DFT results

compound & theory & Sn-P distance to the leaving ligand in the reactant [Å] & total Wiberg-Mayer bond order to the leaving ligand & relaxed force constant of the bond that breaks [N/m] & Bader charge on the leaving ligand in the reactant [e] & electronic dissociation energy to unrelaxed fragments [kJ/mol] \\
\hline
the gas-phase reaction SnCl4(PH3) → SnCl4 + PH3 & PBE0-D3(BJ) & 2.870 & 0.34 & 18 & 0.15 & 58 \\